First-principles data

Task: estimate the RPBE result for grain-boundary diffusion of interstitial B along the Σ3 (112)[1-10] STGB of CsCl-type NiAl (remark: not checked against measurements).
Answer: defect segregation energy with respect to bulk NiAl (negative = bound) -1.60 eV